Compound & Space group & Theory & Density of states within about 0.4 eV of the Fermi energy [states/eV per atom] \\
\hline
Y$_8$Sb$_3$Te$_4$ & C2/m & r2SCAN meta-GGA & 0.464 \\